Simulation summary

## AsSeBr [P3m1]
PET-OMat-S+D3(BJ) (machine-learned potential) results
c$_{44}$: 2.49 GPa
Poisson's ratio (Voigt–Reuss–Hill average): 0.261

## Mn-Ni compound MnNi$_{5}$ [P-6m2, No. 187]
PET-OMat-S (machine-learned potential) results
c$_{44}$: 60.79 GPa
Poisson's ratio (Voigt–Reuss–Hill average): 0.318
longitudinal acoustic velocity (polycrystalline average): 5.808 km/s
transverse elastic wave velocity in the polycrystal: 3.002 km/s
Θ$_{D}$ (elastic): 452.8 K

## barium yttrium sulfide (BaY$_{2}$S$_{3}$) [P-3m1, No. 164]
SevenNet-l3i5 (machine-learned potential) results
c$_{44}$: 49.58 GPa
Poisson's ratio (Voigt–Reuss–Hill average): 0.304
longitudinal acoustic velocity (polycrystalline average): 4.909 km/s
transverse elastic wave velocity in the polycrystal: 2.603 km/s
Θ$_{D}$ (elastic): 298.7 K

## strontium chromium fluoride (SrCrF$_{6}$) [P312, No. 149]
GGA-PBEsol results
c$_{44}$: 30.28 GPa
max. atomic spin moment m$_{s}$: 1.903 μ_B
Poisson's ratio (Voigt–Reuss–Hill average): 0.349
longitudinal acoustic velocity (polycrystalline average): 3.846 km/s
transverse elastic wave velocity in the polycrystal: 1.853 km/s
Θ$_{D}$ (elastic): 249.0 K

## yttrium indium phosphide (Y$_{2}$InP) [R-3m, No. 166]
SevenNet-l3i5 (machine-learned potential) results
c$_{44}$: 50.99 GPa
Poisson's ratio (Voigt–Reuss–Hill average): 0.291
longitudinal acoustic velocity (polycrystalline average): 4.601 km/s
transverse elastic wave velocity in the polycrystal: 2.496 km/s
Θ$_{D}$ (elastic): 279.7 K

## GeIn$_{2}$S [R-3m, No. 166]
PET-OMat-S (machine-learned potential) results
c$_{44}$: 22.43 GPa
Poisson's ratio (Voigt–Reuss–Hill average): 0.332
longitudinal acoustic velocity (polycrystalline average): 3.626 km/s
transverse elastic wave velocity in the polycrystal: 1.817 km/s
Θ$_{D}$ (elastic): 211.9 K

## yttrium titanium nitride (YTiN$_{2}$) [R-3m, No. 166]
PET-OMat-S (machine-learned potential) results
c$_{44}$: 149.2 GPa
Poisson's ratio (Voigt–Reuss–Hill average): 0.222
longitudinal acoustic velocity (polycrystalline average): 8.058 km/s
transverse elastic wave velocity in the polycrystal: 4.818 km/s
Θ$_{D}$ (elastic): 696.8 K

## Zr-Ti-Ru compound ZrTi$_{2}$Ru$_{3}$ [P4/mmm, No. 123]
PET-MAD-S 1.6 (machine-learned potential) results
c$_{44}$: 54.64 GPa
Poisson's ratio (Voigt–Reuss–Hill average): 0.277
longitudinal acoustic velocity (polycrystalline average): 5.316 km/s
transverse elastic wave velocity in the polycrystal: 2.950 km/s
Θ$_{D}$ (elastic): 391.9 K

## Ir-Zn-Ga compound Ir$_{3}$ZnGa$_{2}$ [P4/mmm, No. 123]
MACE-MPA-0 (machine-learned potential) results
c$_{44}$: 91.06 GPa
Poisson's ratio (Voigt–Reuss–Hill average): 0.353
longitudinal acoustic velocity (polycrystalline average): 4.640 km/s
transverse elastic wave velocity in the polycrystal: 2.209 km/s
Θ$_{D}$ (elastic): 306.5 K

## Al$_{2}$In$_{3}$P$_{4}$Sb [R3m, No. 160]
PET-OMat-S (machine-learned potential) results
c$_{44}$: 23.91 GPa
Poisson's ratio (Voigt–Reuss–Hill average): 0.298
theoretical Vickers hardness (H$_{v}$, empirical model): 4.086 GPa
longitudinal acoustic velocity (polycrystalline average): 4.754 km/s
transverse elastic wave velocity in the polycrystal: 2.549 km/s
Θ$_{D}$ (elastic): 287.3 K

## Ca-Y-Pd-In compound CaYPd$_{4}$In$_{2}$ [P-6m2, No. 187]
MACE-MPA-0 (machine-learned potential) results
c$_{44}$: 25.06 GPa
Poisson's ratio (Voigt–Reuss–Hill average): 0.293
longitudinal acoustic velocity (polycrystalline average): 3.557 km/s
transverse elastic wave velocity in the polycrystal: 1.926 km/s
Θ$_{D}$ (elastic): 231.1 K

## nickel silver telluride (NiAgTe) [P4/nmm, No. 129]
MACE-MPA-0 (machine-learned potential) results
c$_{44}$: 3.03 GPa
Poisson's ratio (Voigt–Reuss–Hill average): 0.424
longitudinal acoustic velocity (polycrystalline average): 3.009 km/s
transverse elastic wave velocity in the polycrystal: 1.095 km/s
Θ$_{D}$ (elastic): 138.1 K

## HfLiNi [I4mm]
PET-OMat-S (machine-learned potential) results
c$_{44}$: 27.88 GPa
Poisson's ratio (Voigt–Reuss–Hill average): 0.308
longitudinal acoustic velocity (polycrystalline average): 3.757 km/s
transverse elastic wave velocity in the polycrystal: 1.980 km/s
Θ$_{D}$ (elastic): 266.3 K

## tantalum zirconium nitride (TaZrN) [P4/nmm, No. 129]
PET-OMAD-S (machine-learned potential) results
c$_{44}$: 55.48 GPa
Poisson's ratio (Voigt–Reuss–Hill average): 0.307
longitudinal acoustic velocity (polycrystalline average): 4.816 km/s
transverse elastic wave velocity in the polycrystal: 2.542 km/s
Θ$_{D}$ (elastic): 346.6 K

## scheelite GeO$_{4}$Zr, at 15 GPa
PET-OMAD-S (machine-learned potential) results
c$_{44}$: 86.50 GPa
Poisson's ratio (Voigt–Reuss–Hill average): 0.344
longitudinal acoustic velocity (polycrystalline average): 8.014 km/s
transverse elastic wave velocity in the polycrystal: 3.907 km/s
Θ$_{D}$ (elastic): 611.1 K

## tin hafnium oxide (SnHfO$_{3}$) [R3m, No. 160]
PET-MAD-S 1.6+D3(BJ) (machine-learned potential) results
c$_{44}$: 48.04 GPa
Poisson's ratio (Voigt–Reuss–Hill average): 0.322
longitudinal acoustic velocity (polycrystalline average): 5.032 km/s
transverse elastic wave velocity in the polycrystal: 2.580 km/s
Θ$_{D}$ (elastic): 354.6 K

## Nb-Mo-Au compound Nb$_{2}$MoAu [P4/mmm, No. 123]
PET-OMAD-S (machine-learned potential) results
c$_{44}$: 68.26 GPa
Poisson's ratio (Voigt–Reuss–Hill average): 0.357
longitudinal acoustic velocity (polycrystalline average): 4.874 km/s
transverse elastic wave velocity in the polycrystal: 2.299 km/s
Θ$_{D}$ (elastic): 300.6 K

## Ni-Ag-Zn compound NiAg$_{2}$Zn$_{3}$ [P4/mmm, No. 123]
SevenNet-0 (machine-learned potential) results
c$_{44}$: 17.04 GPa
Poisson's ratio (Voigt–Reuss–Hill average): 0.429
longitudinal acoustic velocity (polycrystalline average): 3.712 km/s
transverse elastic wave velocity in the polycrystal: 1.311 km/s
Θ$_{D}$ (elastic): 180.7 K

## rhodium copper arsenide (RhCuAs) [F-43m, No. 216]
AM05 results
c$_{44}$: 43.87 GPa
Poisson's ratio (Voigt–Reuss–Hill average): 0.417
longitudinal acoustic velocity (polycrystalline average): 4.766 km/s
transverse elastic wave velocity in the polycrystal: 1.796 km/s
Θ$_{D}$ (elastic): 246.1 K

## tantalum niobium nitride (Ta$_{5}$NbN$_{6}$) [P-6, No. 174]
GGA-PBEsol results
c$_{44}$: 200.7 GPa
Poisson's ratio (Voigt–Reuss–Hill average): 0.251
longitudinal acoustic velocity (polycrystalline average): 6.608 km/s
transverse elastic wave velocity in the polycrystal: 3.812 km/s
Θ$_{D}$ (elastic): 562.8 K

## Y2AgSn [Fm-3m]
GGA-PBEsol results
c$_{44}$: 42.02 GPa
Poisson's ratio (Voigt–Reuss–Hill average): 0.338
longitudinal acoustic velocity (polycrystalline average): 3.980 km/s
transverse elastic wave velocity in the polycrystal: 1.968 km/s
Θ$_{D}$ (elastic): 227.3 K

## Mg-Ir-Pt-Zn compound MgIrPtZn [F-43m, No. 216]
GGA-PBEsol results
c$_{44}$: 113.8 GPa
Drude ħω_p (rms average over x, y and z): 6.481 eV
direction-averaged resistivity scaling figure of merit (ρ$_{0λ}$): 10.82 10⁻¹⁶ Ω m²
Poisson's ratio (Voigt–Reuss–Hill average): 0.312
longitudinal acoustic velocity (polycrystalline average): 4.524 km/s
transverse elastic wave velocity in the polycrystal: 2.365 km/s

## Ti-Ga-Pb compound Ti$_{4}$GaPb [P-6m2, No. 187]
HSE03 results
c$_{44}$: 61.67 GPa
Poisson's ratio (Voigt–Reuss–Hill average): 0.285
longitudinal acoustic velocity (polycrystalline average): 5.285 km/s
transverse elastic wave velocity in the polycrystal: 2.898 km/s
Θ$_{D}$ (elastic): 370.9 K

## AcBLi$_{2}$S$_{4}$ [I-42m, No. 121]
PET-OMat-S+D3(BJ) (machine-learned potential) results
c$_{44}$: 30.20 GPa
Poisson's ratio (Voigt–Reuss–Hill average): 0.294
longitudinal acoustic velocity (polycrystalline average): 5.157 km/s
transverse elastic wave velocity in the polycrystal: 2.785 km/s
Θ$_{D}$ (elastic): 353.4 K